Simulation summary

Ca8LaPt6 (R-3) | r2SCAN+rVV10 | D_calc: 7.19 g/cm3 | signed distance to the hull of all other phases (positive above): 37 meV/atom | cohesive energy: 4.77 eV per atom | D(E_F): 0.34 per eV per atom
Mg2HfTe4 (P4122), (110) surface | r2SCAN+rVV10 | valence band maximum below the vacuum level: 5.59 eV
Ti2Sb3Se2S2 (P-1), (001) surface | r2SCAN+D4 | electron work function: 5.50 eV
ScHf3C4 (R-3m, #166), (01-18) face | r²SCAN | surface energy: 1.78 J/m^2
BaYHO2 (P4/mmm, #123), (101) face | r²SCAN (remark: perhaps lowered by a distortion) | surface energy: 0.66 J/m^2
AgCd2GaSe2S2 (Cm, #8) | r2SCAN+rVV10 | formation enthalpy: -0.59 eV per atom
OsTeS (Pbca, #61) | HSE06 | theoretical E_gap: 0.87 eV
Ag3NbS4 (P-43m, #215), (110) face | r2SCAN+rVV10 | surface energy: 0.55 J/m^2
strontium metatantalate (SrTa2O6) (P-31m, #162) | HSE06 | theoretical E_g^dir: 6.10 eV | D_calc: 6.95 g/cm3 | signed distance to the hull of all other phases (positive above): 16 meV/atom [experimental value: SrTa2O6 (orthorhombic, Pnma): band gap 4.4 eV]
ordered Rb0.5Na0.375Li0.125CaI3 (Cm, #8) | r2SCAN+rVV10 | net magnetic moment μ: 0.00 μ_B/atom
CsNaCa6Ge2As2 (P2/m), face: (2 1 1) | r²SCAN | relative area of the {211} form in the equilibrium morphology: 0.0 %
Mo2ReSi (P4_2/mmc, #131) | vdW-DF-cx | volume per atom: 14.3 Å³ per atom
Ho2Pt (Pnma, #62), (001) face | PBEsol | electron work function: 2.95 eV
Pb2ScHf3N3 (Pmm2) | r²SCAN | volume per atom: 16.8 Å³ per atom
strontium acetylide (SrC2) (P4_2/mmc, #131) | HSE06 | HSE06 conduction-band complexity factor: 1 | smallest principal electron effective mass (HSE06): 0.35 mₑ | effective mass m* of electrons along the axis of largest mass from the HSE06 hybrid functional: 0.57 mₑ | smallest HSE06-calculated vertical energy difference between the electron band and the next band near the CB edge: 1.5 eV | assured N_v*K* for electrons (HSE06): 1 | assured m*_DOS,e (HSE06): 0.48 mₑ
TlNb3O8 (C2/m) | r2SCAN+rVV10 | modulus of rigidity: 20 GPa | modulus of elasticity: 54 GPa